- HfBr4 adsorbed on bare Cu(111), coverage 1.14 per nm², intact: vdW-DF2 shortest Hf-Cu bond length between adsorbate and surface 2.71 Å